Tl4C2Ge (space group R3m); LDA; volume per atom: 21.8 Å3/atom